{"compound": "Cs7O2Te", "space_group": "I4/mmm", "method": "r2SCAN+rVV10", "mean atomic volume [Å³/atom]": 50.0}